Compound & Functional & Signed vertical distance of Ag above the clean slab's top atoms [Å] & off-site displacement of Ag [Å] & Nearest-neighbor Ag–Ru distance [Å] & Nearest-neighbor Ag–Si distance [Å] & Atoms-in-molecules (AIM) charge of silver [e] & Largest atomic displacement in the host lattice [Å] \\
\hline
Ag in place of one Si atom in the top plane of the Ru/Si-terminated CsCl-type RuSi(110) surface & rev-vdW-DF2 & 0.65 & 0.65 & 2.78 & 2.83 & -0.05 & 0.18 \\